Calculated properties

Arsenic replacing selenium (site 4 of 4) in vanadium molybdenum niobium selenide (VMo2NbSe8) in P-6m2, #187 (1 in 24) was studied in r2SCAN+D3(BJ) (remark: doubtful), where its substitutional energy equals 1.66 eV.